Simulation summary

| Formula | Case | Theory | Result |
|---|---|---|---|
| isolated neutral Al–Pb atom pair | lowest electronic state found | scalar-relativistic r²SCAN | highest occupied one-electron energy level at an internuclear separation of 0.6 Å -2.35 eV; highest occupied one-electron energy level at an internuclear separation of 0.7 Å -3.61 eV; highest occupied one-electron energy level at an internuclear separation of 0.8 Å -6.70 eV; highest occupied one-electron energy level at an internuclear separation of 0.9 Å -6.69 eV; highest occupied one-electron energy level at an internuclear separation of 1 Å -6.22 eV; highest occupied one-electron energy level at an internuclear separation of 1.1 Å -5.86 eV |
| an isolated pair of neutral Ca and Co atoms | lowest electronic state found | scalar-relativistic r²SCAN | highest occupied one-electron energy level at an internuclear separation of 0.2 Å -4.48 eV; highest occupied one-electron energy level at an internuclear separation of 0.25 Å -3.28 eV; highest occupied one-electron energy level at an internuclear separation of 0.3 Å -4.11 eV; highest occupied one-electron energy level at an internuclear separation of 0.35 Å -3.76 eV; highest occupied one-electron energy level at an internuclear separation of 0.4 Å -3.66 eV; highest occupied one-electron energy level at an internuclear separation of 0.45 Å -3.90 eV |
| an isolated pair of neutral Al and Se atoms | lowest electronic state found | scalar-relativistic r²SCAN | highest occupied one-electron energy level at an internuclear separation of 1.2 Å -4.10 eV; highest occupied one-electron energy level at an internuclear separation of 1.3 Å -4.56 eV; highest occupied one-electron energy level at an internuclear separation of 1.4 Å -4.98 eV; highest occupied one-electron energy level at an internuclear separation of 1.5 Å -5.34 eV; highest occupied one-electron energy level at an internuclear separation of 1.6 Å -5.63 eV; highest occupied one-electron energy level at an internuclear separation of 1.8 Å -6.06 eV |
| an isolated pair of neutral Li and Pb atoms | lowest electronic state found | scalar-relativistic r²SCAN | highest occupied one-electron energy level at an internuclear separation of 0.4 Å -5.51 eV; highest occupied one-electron energy level at an internuclear separation of 0.45 Å -5.49 eV; highest occupied one-electron energy level at an internuclear separation of 0.5 Å -5.51 eV; highest occupied one-electron energy level at an internuclear separation of 0.6 Å -5.48 eV; highest occupied one-electron energy level at an internuclear separation of 0.7 Å -5.23 eV; highest occupied one-electron energy level at an internuclear separation of 0.8 Å -4.88 eV |
| isolated neutral P–Hf atom pair | lowest electronic state found | scalar-relativistic r²SCAN | highest occupied one-electron energy level at an internuclear separation of 1.2 Å -3.28 eV; highest occupied one-electron energy level at an internuclear separation of 1.3 Å -4.00 eV; highest occupied one-electron energy level at an internuclear separation of 1.4 Å -4.27 eV; highest occupied one-electron energy level at an internuclear separation of 1.5 Å -4.40 eV; highest occupied one-electron energy level at an internuclear separation of 1.6 Å -4.41 eV; highest occupied one-electron energy level at an internuclear separation of 1.8 Å -4.83 eV |
| an isolated pair of neutral Ar and Mo atoms | lowest electronic state found | scalar-relativistic r²SCAN | highest occupied one-electron energy level at an internuclear separation of 1.2 Å -3.99 eV; highest occupied one-electron energy level at an internuclear separation of 1.3 Å -4.41 eV; highest occupied one-electron energy level at an internuclear separation of 1.4 Å -4.23 eV; highest occupied one-electron energy level at an internuclear separation of 1.5 Å -4.00 eV; highest occupied one-electron energy level at an internuclear separation of 1.6 Å -3.78 eV; highest occupied one-electron energy level at an internuclear separation of 1.8 Å -3.45 eV |
| isolated neutral F–Ru atom pair | lowest electronic state found | scalar-relativistic r²SCAN | highest occupied one-electron energy level at an internuclear separation of 1.1 Å -4.33 eV; highest occupied one-electron energy level at an internuclear separation of 1.2 Å -3.98 eV; highest occupied one-electron energy level at an internuclear separation of 1.3 Å -4.15 eV; highest occupied one-electron energy level at an internuclear separation of 1.4 Å -3.99 eV; highest occupied one-electron energy level at an internuclear separation of 1.5 Å -3.91 eV; highest occupied one-electron energy level at an internuclear separation of 1.6 Å -4.58 eV |
| isolated neutral Na–Te atom pair | lowest electronic state found | scalar-relativistic r²SCAN | highest occupied one-electron energy level at an internuclear separation of 2.2 Å -4.59 eV; highest occupied one-electron energy level at an internuclear separation of 2.4 Å -4.38 eV |
| isolated neutral Al–La atom pair | lowest electronic state found | scalar-relativistic r²SCAN | highest occupied one-electron energy level at an internuclear separation of 2 Å -3.19 eV; highest occupied one-electron energy level at an internuclear separation of 2.2 Å -2.95 eV; highest occupied one-electron energy level at an internuclear separation of 2.4 Å -3.36 eV |
| isolated neutral P–Sr atom pair | lowest electronic state found | scalar-relativistic r²SCAN | highest occupied one-electron energy level at an internuclear separation of 0.5 Å -4.42 eV; highest occupied one-electron energy level at an internuclear separation of 0.6 Å -3.86 eV; highest occupied one-electron energy level at an internuclear separation of 0.7 Å -4.14 eV; highest occupied one-electron energy level at an internuclear separation of 0.8 Å -3.06 eV; highest occupied one-electron energy level at an internuclear separation of 0.9 Å -3.97 eV; highest occupied one-electron energy level at an internuclear separation of 1 Å -2.72 eV |
| isolated neutral O–W atom pair | lowest electronic state found | scalar-relativistic r²SCAN | highest occupied one-electron energy level at an internuclear separation of 1.1 Å -4.55 eV; highest occupied one-electron energy level at an internuclear separation of 1.2 Å -4.83 eV; highest occupied one-electron energy level at an internuclear separation of 1.3 Å -5.07 eV; highest occupied one-electron energy level at an internuclear separation of 1.4 Å -5.28 eV; highest occupied one-electron energy level at an internuclear separation of 1.5 Å -5.46 eV |
| neutral Y atom interacting with a second neutral Y atom in vacuum | lowest electronic state found | scalar-relativistic r²SCAN | highest occupied one-electron energy level at an internuclear separation of 1.3 Å -3.98 eV; highest occupied one-electron energy level at an internuclear separation of 1.4 Å -3.52 eV; highest occupied one-electron energy level at an internuclear separation of 1.5 Å -3.00 eV; highest occupied one-electron energy level at an internuclear separation of 1.6 Å -2.66 eV; highest occupied one-electron energy level at an internuclear separation of 1.8 Å -2.34 eV; highest occupied one-electron energy level at an internuclear separation of 2 Å -2.49 eV |